Simulation summary

Task: estimate the r2SCAN meta-GGA result for an In atom (bonded to 4 O; to 5 O without the defect; 2.97 Å from the defect) at interstitial H (charge +1; as a hydroxyl; nearest metals Zn at 2.2 Å, Zn at 2.4 Å, Zn at 2.7 Å, In at 2.7 Å and In at 2.9 Å) in glassy InGaZnO4 (remark: such values missed their lab check, which had only other elements; a learned potential made the glass; the sign means little, as η is near 1).
Answer: indium-115 quadrupolar coupling C_Q 50 MHz and asymmetry parameter of the nuclear quadrupole interaction 0.93